First-principles data

1. Ti3Pt in Pm-3n: r2SCAN formation energy -0.70 eV per atom
2. tetragonal Zr₂TiAuN in No. 123, at the lattice parameters of Zr₂VAuN: HSE06 theoretical bandgap energy 0.00 eV
3. orthorhombic TaMoCuPt in No. 47: WC volume 14.8 A^3/atom
4. VAu in Cmmm: PBEsol (remark: without LO-TO splitting) highest optical phonon frequency at Γ 290 1/cm